crystal  symmetry  case  theory  remark  result
ordered Ta0.5Nb0.5Ru2  P-3m1  in the TaNbCo4 lattice  HSE06  -  N(E) within ~0.4 eV of E_F 0.716 states/eV per atom
Y2V2O7  Fd-3m  at 4.5 GPa  PBEsol  doubtful  N(E) within ~0.4 eV of E_F 0.475 states/eV per atom
PuGe  Pnma  -  r²SCAN-L  -  N(E) within ~0.4 eV of E_F 1.740 states/eV per atom; spin polarization near E_F 78.43 %; highest spin moment of any atom 5.399 μ_B
CoRhAg14  Cmmm  -  PBEsol  -  N(E) within ~0.4 eV of E_F 0.542 states/eV per atom; spin polarization near E_F -35.42 %; highest spin moment of any atom 1.741 μ_B
MnOs6Al5  Cmmm  in the MnFe6Al5 lattice  PBEsol  -  N(E) within ~0.4 eV of E_F 0.497 states/eV per atom
Ba3Bi2N7  I4/mmm  -  mBEEF  -  N(E) within ~0.4 eV of E_F 1.082 states/eV per atom
Ni2AuCuSn4  P-31m  -  LDA  -  N(E) within ~0.4 eV of E_F 0.437 states/eV per atom
In7Ge5  Pmm2  -  r²SCAN+SOC  -  N(E) within ~0.4 eV of E_F 0.402 states/eV per atom
In2Al2SeS3  C2/m  -  vdW-DF3-opt2  -  N(E) within ~0.4 eV of E_F 0.081 states/eV per atom
Pt2NiAl3  Ibam  -  HSE06  -  N(E) within ~0.4 eV of E_F 0.337 states/eV per atom
Hg3Mn4S3Te4  R3m  -  r2SCAN  -  N(E) within ~0.4 eV of E_F 0.063 states/eV per atom; spin polarization near E_F 16.92 %; highest spin moment of any atom 4.525 μ_B
Ga5AlN3As3  P3m1  under biaxial strain of -2.4% in the (0001) plane  r2SCAN  -  N(E) within ~0.4 eV of E_F 0.112 states/eV per atom; E_strain 13.47 meV per atom; average in-plane normal stress (+ tensile, − compressive) -5.559 GPa